DFT results

NbC (columbium carbide) (P6_3/mmc, No. 194) by RPBE => N(E) within ~0.2 eV of E_F 0.221 states/eV per atom
Ta2GeSi3 (Amm2, No. 38), on the lattice of W2GeSi3 by LDA (VWN) => N(E) within ~0.2 eV of E_F 0.272 states/eV per atom